DFT results

compound & space group & method & a-axis lattice constant [Å] & cell length c [Å] & density [g/cm^3] & mean distance to the closest neighbouring atom [Å] & average interlayer spacing [Å] \\
\hline
ordered AlTe0.5Se0.5 & R3m & PBE+D3(BJ) & 3.901 & 24.93 & 3.951 & 2.549 & 8.310 \\